DFT results

1. hexagonal La2O3 (P-3m1), F on O's site next to a vacancy of O, charge -3, spin 1, on the O site with 6 La at a mean 2.73 Å and the O site with 4 La at a mean 2.39 Å, about C1 symmetry, nucleus: La with 6 O at 2.31 to 2.72 Å and 1 F at 2.95 Å, 3.83 Å from the atom with the most spin: HSE06 hybrid DFT (remark: hardly checked against measurements for such a metal; the ground state is unsure; the orbital term is left out, and may be large; the isotropic part lacks core polarization) principal ¹³⁹La hyperfine value (smallest in size) 103 MHz, principal ¹³⁹La hyperfine value (middle in size) 103 MHz, principal ¹³⁹La hyperfine value (largest in size) 140 MHz